* the gas-phase reaction AsMe2(NHMe) → AsMe2 + NHMe: a collision-limit estimate on r2SCAN-D4//PBE0-D3(BJ) (remark: not checked against measurements) upper bound on log10(k∞/s⁻¹) at 200 °C -7.2, upper bound on log10(k∞/s⁻¹) at 300 °C -2.6, upper bound on log10(k∞/s⁻¹) at 400 °C 0.6
* substitutional N at the O site in a-InGaZnO with In:Ga:Zn = 3:1:1, O site originally coordinated by three In atoms at 2.06, 2.06 and 2.17 Å: HSE (remark: a learned potential made the glass; not checked against measurements, and a related check on crystals missed; one site in one model) O-vacancy filling reaction energy vs. ½N2 (q_empty = 0, q_filled = -1, E_F at CBM, favorable below zero) 1.28 eV, O-vacancy filling reaction energy vs. ½N2 (q_empty = +2, q_filled = -1, E_F at CBM, favorable below zero) 0.72 eV
* surface reaction ZnCl(ads) → Zn(ads) + Cl(ads) on Cu(111): harmonic transition-state theory on r2SCAN+rVV10//rev-vdW-DF2 (remark: the same calculation in rev-vdW-DF2 missed its lab check on barriers) log10 k_f(200 °C) in s⁻¹ 9.7, log10 k_f(300 °C) in s⁻¹ 10.2, log10 k_f(400 °C) in s⁻¹ 10.5, log10 of the backward rate constant in site⁻¹ s⁻¹ at 300 °C and unit coverages 11.5
* amorphous mixed oxide of indium, gallium and zinc in the atomic proportions 4:2:3, Ga atom (bonded to 5 O at 1.83 to 2.17 Å), non-defective cell, melt-quench realization 2: LAK on r2SCAN geometries (remark: such values missed their lab check; a learned potential made the glass) ⁷¹Ga quadrupolar coupling constant C_Q 14.6 MHz
* otherwise clean Si(001)-2×1, with one Ge atom just under the site, reaction H* + H* → H2(g) (recombinative desorption) at neighbouring atoms of two dimers in one row (Si-H and Si-H), 2.36 nm² cell: transition-state theory on HSE06-D3(BJ)//r2SCAN+rVV10 (remark: r2SCAN+rVV10 missed its lab check on barriers; a bare dimer is flat rather than buckled in some state) common logarithm of the reaction rate constant over the barrier (s⁻¹) at T = 400 °C -2.2, common logarithm of the reaction rate constant over the barrier (s⁻¹) at T = 600 °C 1.6, common logarithm of the reaction rate constant over the barrier (s⁻¹) at T = 800 °C 4.0, common logarithm of the reaction rate constant over the barrier (s⁻¹) at T = 1000 °C 5.6
* the reaction PF2* → PF* + F* on Mo(110): optB88-vdW//rev-vdW-DF2 (remark: the same calculation in rev-vdW-DF2 missed its lab check) activation energy from the adsorbed reactant 0.02 eV
* gas-phase dissociative ionization e⁻ + MeCH=NH → HCNH + CH3⁺ + 2 e⁻, parent molecule: ethanimine: ωB97M-V//ωB97X-D3(BJ) 0 K thermochemical limit for the reaction 13.58 eV
* amorphous mixed oxide of indium, gallium and zinc in the atomic proportions 2:1:2, Zn atom (bonded to 4 O; 3.62 Å from the defect) at an O vacancy (charge 0; the missing O was bonded to 1 In and 3 Zn; nearest metals Zn at 1.5 Å, Zn at 1.6 Å, In at 2.0 Å, Zn at 3.1 Å and Ga at 3.6 Å): r²SCAN (remark: not checked against measurements; a learned potential made the glass; with the core hole its sign may differ) initial-state Zn 1s binding energy relative to the average for zinc in the defect-free film -0.14 eV, initial-state Zn 1s core-level shift (CLS) from the same atom's binding energy in the pristine structure -0.04 eV
* isolated Mo adatom on Ta(110) whose top layer contains Ag at a fraction of 1/4: r2SCAN+rVV10 (remark: the added element's arrangement is assumed) adatom–Ta bond length (shortest) at the lowest-barrier diffusion transition state 2.38 Å, transition-state height above the clean surface's topmost atom, for the lowest-barrier hop 1.89 Å, Bader partial charge at the lowest-barrier hop's transition state -0.09 e, abs(μ_spin) on the adatom (Hirshfeld, easiest-hop saddle) 2.52 μ_B
* amorphous In2O3, O atom (bonded to 3 In; 3.05 Å from the defect) at an O vacancy (charge +2; the missing O was bonded to 3 In; nearest metals In at 2.5 Å, In at 2.9 Å, In at 3.2 Å, In at 3.6 Å and In at 3.8 Å): r²SCAN (remark: such values missed their lab check; a learned potential made the glass; includes a lasting rearrangement of the glass) ¹⁷O C_Q 3.65 MHz, quadrupolar asymmetry 0.52
* free pair of neutral silicon atoms, lowest electronic state found, unrestricted calculation: scalar-relativistic MP2 (remark: unlike r2SCAN's) twice the total spin projection (2S_z) at 0.125 Å 2, twice the total spin projection (2S_z) at 1.8 Å 0.00
* (101) surface of α-cristobalite SiO2 with a single-silanol density of 4.9 nm⁻², O atom (in a molecule with no bond to the surface; bonded to H and C; donating an H bond to O) of intact adsorbed acetic acid, surface coverage 0.61 nm⁻²: PBEsol ΔSCF on r2SCAN+rVV10 geometries (remark: its lab check passed, but had no case like this) O 1s XPS binding energy referred to the vacuum level of the surface before adsorption and calibrated to a single measured peak 539.64 eV, oxygen 1s core-electron binding energy shift (ΔCEBE) from the same level in the substrate 1.70 eV
* CH2CHCHCO adsorbed on Ir(211): rev-vdW-DF2 change in zero-point energy upon adsorption 0.03 eV, Bader net charge Q_ads -0.23 e, ΔΦ_ads at an area of 1.09 nm² per adsorbate -0.15 eV, highest harmonic vibrational frequency of the adsorbate 3039 cm⁻¹
* surface decomposition of CH3CH2CH3* to CH3CH2CH2* + H* on the Si termination of tetragonal-phase WSi2(112): harmonic transition-state theory on RPBE//rev-vdW-DF2 (remark: the reactant is unbound in this method, so this means little) log10 k_f(200 °C) in s⁻¹ -4.3, log10 k_f(300 °C) in s⁻¹ -1.6, log10 k_f(400 °C) in s⁻¹ 0.4
* pristine rutile TiO2(110), etch step *OH + *OH → *O + H2O(g) (H2O forming from OH and a neighbouring OH; once the site has reacted with 2 HF), 1.15 nm² supercell: RPBE//r2SCAN+rVV10 (remark: not checked against measurements; a better way to the gas may need less; sensitive to the slab's thickness; the initial surface may have a lower form) effective activation energy E_a,eff (largest uphill climb from any state to a later one, desorption included) 1.10 eV
* Ru2Al3 [I4/mmm], off-center F on Al's site, the 4e Al site: GGA-PBEsol (remark: not checked against measurements) formation energy relative to the most stable F site in the extreme Ru-rich limit, where a native defect has zero formation energy 0.00 eV, formation energy relative to the most stable F site in the extreme Al-rich limit, where a native defect has zero formation energy 3.36 eV, E_f − E_f,min for F sites at mid-range chemical potentials 1.54 eV